Computed values

the gas-phase protolysis Ni(CH2CHCH2)Cp + CH3C(O)OH → Ni(CH3C(O)O)Cp + CH3CHCH2 was studied in ωB97M-V//ωB97X-D3(BJ) (remark: this method missed its lab check on transition metals' reaction enthalpies), where its reaction enthalpy at 298 K equals -54.6 kJ/mol, its Gibbs energy of reaction at 100 °C and 1 bar equals -68.5 kJ/mol, its Gibbs energy of reaction at 200 °C and 1 bar equals -71.6 kJ/mol, its Gibbs energy of reaction at 300 °C and 1 bar equals -74.4 kJ/mol and its Gibbs energy of reaction at 400 °C and 1 bar equals -77.2 kJ/mol.